Calculated properties

Crystal; System; Method; Remark; Result
NH₃-promoted aqueous-phase hydrolysis of the Ge-Si linkage in the Ge(SiH₃)(OH)₂-SiH₃ cluster representing SiGe; 3 extra explicit H2O, [etchant] = 1 M, associative pathway; LC-ωPBE-D3(BJ)/SMD//B3LYP-D4; "this method missed its lab check; the vibrations don't confirm a saddle"; ΔG‡(TS2) with respect to the separated reactants for Ge–Si bond scission at 25 °C 116.6 kJ/mol
wet-chemical oxidation of the Ge-H bond in GeH(GeH₃)F-H (cluster model for Ge) with an aqueous H₂O₂ solution; 3 additional explicit water molecules, 1 M etchant, stepwise oxidation; ωB97M-V/C-PCM//B3LYP-D4; "this method missed its lab check; probably too high, as this functional overestimates saddles with a long O-O bond"; G(TS2) − G(separated reactants) at 25 °C (TS2: H–O formation, Ge–H and O–O cleavage) 153.7 kJ/mol
aqueous Si–N bond cleavage in SiH(OH)₂-NHSiH₃ (Si3N4 cluster model) by H2O with the assistance of H₃PO₄; 3 extra explicit H2O, [etchant] = 1 M, associative pathway; ωB97M-V/C-PCM//B3LYP-D4; "this method missed its lab check; in ωB97M-V/SMD it lies below a neighboring minimum, so is no barrier from that side"; ΔG‡(TS2, H transfer) measured from the separated reactants at 25 °C 14.7 kJ/mol
the aqueous cleavage of the Si-O bond of SiF3-OSi(NH2)3 (a cluster model of silicon oxynitride) by OH⁻; 3 further explicit waters, etchant at 1 mol/L, associative path; r²SCAN-D4/SMD//B3LYP-D4; "this method missed its lab check; in ωB97M-V/SMD it lies below a neighboring minimum, so is no barrier from that side"; "ΔG(separated reactants → TS2) at 25 °C with 2 H transfers in TS2 -1.7 kJ/mol; Gibbs free energy of TS3 (Si-O bond formation) relative to the separated reactants at 25 °C -32.3 kJ/mol; ΔG(isolated reactants → H-transfer TS4) at 25 °C -44.2 kJ/mol"
hydrolysis of the Si–N bond in the silicon nitride cluster model Si(NHSiH₃)₃-NH₂ by water in aqueous solution; 3 additional explicit water molecules, pure water, associative mechanism; PBE0-D3(BJ)/SMD//B3LYP-D4; "this method missed its lab check; in ωB97M-V/SMD it lies below a neighboring minimum, so is no barrier from that side"; ΔG‡(TS2) with respect to the separated reactants for Si–N bond scission at 25 °C 6.9 kJ/mol
the aqueous cleavage of the Si-O bond of Si(OH)3-OPO(OH)2 (a cluster model of phosphosilicate glass) by water (helped by H3PO4); 3 further explicit waters, etchant at 1 mol/L, associative path; LC-ωPBE-D3(BJ)/SMD//B3LYP-D4; "this method missed its lab check; in ωB97M-V/SMD it lies below a neighboring minimum, so is no barrier from that side"; ΔG‡(TS2, H transfer) measured from the separated reactants at 25 °C 21.8 kJ/mol
the aqueous cleavage of the Si-O bond of Si(OH)-O at a corner of the cube Si8O12, whose other corners bear H (a cluster model of SiO2) by HF with H3O⁺; 3 further explicit waters, etchant at 1 mol/L, its parts already together, associative path; PBE0-D3(BJ)/SMD//B3LYP-D4; "this method missed its lab check; in ωB97M-V/SMD it lies below a neighboring minimum, so is no barrier from that side"; ΔG‡(TS2, H transfer) measured from the separated reactants at 25 °C 48.0 kJ/mol
aqueous cleavage of the Si-N bond of SiCl(OH)2-NHSiH3 (a cluster model of nitride with leftover Cl) by HF; 3 extra explicit H2O, [etchant] = 1 M, associative pathway; DLPNO-CCSD(T)/CBS//B3LYP-D4 plus ωB97M-V/SMD solvation; "this method missed its lab check; in ωB97M-V/SMD it lies below a neighboring minimum, so is no barrier from that side"; ΔG‡(TS2, H transfer) measured from the separated reactants at 25 °C 14.6 kJ/mol
aqueous cleavage of the Si-O bond of SiF3-OSO2OH (a cluster model of SiO2 in sulfuric acid) by HF; 3 extra explicit H2O, [etchant] = 1 M, associative pathway; LC-ωPBE-D3(BJ)/SMD//B3LYP-D4; "this method missed its lab check; no saddle was found, so a constrained structure stands in for it"; ΔG‡ of the second TS (Si–O scission with H transfer, 25 °C) measured from the separated reactants -52.0 kJ/mol
Si–O cleavage by H₃PO₄ at Si(OH)₂-O in the Si(OH)₂O(SiH₂O) ring (strained-SiO₂ cluster model, aqueous); 3 extra explicit H2O, [etchant] = 1 M, associative pathway; LC-ωPBE-D3(BJ)/SMD//B3LYP-D4; "this method missed its lab check; in ωB97M-V/SMD it lies below a neighboring minimum, so is no barrier from that side; a structure keeps a stray imaginary mode"; ΔG‡(TS2, H transfer) measured from the separated reactants at 25 °C 3.5 kJ/mol
Si-H bond cleavage in Si(SiH₃)₃-H (Si cluster model) by aqueous NH₃; 3 more waters included explicitly, 1 mol dm⁻³ etchant, proceeds directly with no adduct; ωB97M-V/SMD//B3LYP-D4; "this method missed its lab check; in ωB97M-V/SMD it lies below a neighboring minimum, so is no barrier from that side"; ΔG‡(TS2, H transfer) measured from the separated reactants at 25 °C 156.8 kJ/mol
aqueous-phase Si–O bond scission in the SiO₂ cluster model Si(OH)₃-OSiH₃ by CH3COOH; 3 extra explicit H2O, [etchant] = 1 M, associative pathway; ωB97M-V/SMD//B3LYP-D4; "this method missed its lab check; in ωB97M-V/SMD it lies below a neighboring minimum, so is no barrier from that side"; ΔG‡ of the second TS (Si–O scission with H transfer, 25 °C) measured from the separated reactants 71.9 kJ/mol
aqueous cleavage of the Si-Si bond of SiF-Si under the dimer of a nine-atom cage cut from Si(100) and capped with H (a cluster model of silicon) by F⁻; 3 extra explicit H2O, [etchant] = 1 M, associative pathway; ωB97M-V/C-PCM//B3LYP-D4; "this method missed its lab check; no saddle was found, so a constrained structure stands in for it"; "G(TS2) − G(separated reactants) for the Si–Si bond-breaking step at 25 °C 46.2 kJ/mol; Gibbs free energy of TS3 (Si-O bond formation) relative to the separated reactants at 25 °C 57.8 kJ/mol"